Q: What does r2SCAN+rVV10 give for one Ne atom in amorphous phase of Zr2Al2O7 (at one cell's bottleneck, in a ring of 3 Al, 2 Zr and 5 O atoms, centred 1.2 Å from the nearest atom of the undisturbed glass, closest contact Ne to O 2.11 Å) (remark: a learned potential made the glass; bonds of the glass change; counted from a lower form of the glass)?
A: The jump distance is 4.0 Å, the largest net atomic displacement in the glass network on barrier crossing is 0.2 Å, the ETS − E(shallower site) for that single hop at coarser settings is 2.07 eV and the single-hop migration barrier from the deeper site (coarser settings) is 2.58 eV.

Q: What does r2SCAN+rVV10 give for one NH3 molecule in amorphous GeSe2 (at one cell's bottleneck, centred 2 Å from the nearest atom of the undisturbed glass, closest contact H to Se 2.40 Å) (remark: a learned potential made the glass; a lower path may be missing; the top is approximate, as no saddle converged)?
A: The jump distance is 4.3 Å, the largest net atomic displacement in the glass network on barrier crossing is 1.2 Å, the ETS − E(shallower site) for that single hop at coarser settings is 0.02 eV and the single-hop migration barrier from the deeper site (coarser settings) is 0.66 eV.